{"compound": "amorphous InGaZnO_x (In/Ga/Zn molar ratio 2/3/1)", "system": "Ga atom (bonded to 4 O; 3.83 Å from the defect) at an O vacancy holding two H (charge +2; as one H on metal and a hydroxyl; the missing O was bonded to 2 In and 2 Ga; nearest metals Ga at 1.9 Å, Ga at 2.4 Å, In at 2.5 Å, In at 3.0 Å and In at 3.4 Å)", "method": "r²SCAN", "remark": "not checked against measurements; a learned potential made the glass; without the cell's charged background, about 0.2 eV higher per unit of positive charge; with the core hole its sign may differ", "initial-state gallium 1s core-electron binding energy minus its mean value in the film without defects [eV]": 0.45, "initial-state Ga 1s core-level binding energy shift relative to the same atom in the defect-free structure [eV]": 0.14}
{"compound": "disilicon dinitride oxide", "space_group": "#36", "system": "point defect Ni_Si, charge -2, spin 1, about C1 symmetry, nucleus: Si with 1 O at 1.64 Å and 3 N at 1.65 to 1.76 Å, 3.16 Å from the atom with the most spin", "method": "r²SCAN on HSE06 geometries", "remark": "the isotropic part lacks core polarization", "isotropic hyperfine constant a(²⁹Si) [MHz]": 2.58, "axial component b of the ²⁹Si hyperfine tensor (A∥ = a + 2b) [MHz]": 0.38}
{"compound": "*HfNI3 + *H → *HfNI2 + *HI on the mixed Hf/N-terminated HfN(100) surface", "method": "optB88-vdW//rev-vdW-DF2", "remark": "the same calculation in rev-vdW-DF2 missed its lab check; freeing the products takes more than this barrier; a much lower path may exist; the path's real top is probably higher; only an estimate, as no saddle converged; a reactant or product has no intact minimum", "activation barrier from reactants adsorbed at infinite separation [eV]": 2.57}
{"compound": "ZnF2 (110) surface", "system": "reaction Zn(PMe3)* + PMe3(g) → Zn(PMe3)2* at a top Zn atom (originally bonded to 5 F), 1.65 nm² cell", "method": "ωB97M-V//r²SCAN+rVV10", "remark": "not checked against measurements; a state may be metastable", "reaction energy for uptake of the ligand [eV]": 0.19}